First-principles data

| formula | symmetry | system | theory | adsorption energy of NH₃ at a cation site [eV] |
|---|---|---|---|---|
| GdScO3 | Pnma | (121) surface | r2SCAN | -1.26 |
| Al₂Si₂O₇ | C2/c, monoclinic | (111̄) slab | r2SCAN | -1.49 |
| TiV2O4 | Fd-3m | (100) surface, on: cation | r2SCAN+U | -1.18 |
| Zr₁₅VO₃₂ | P1, triclinic | (12̄2) slab | r2SCAN+U | -1.23 |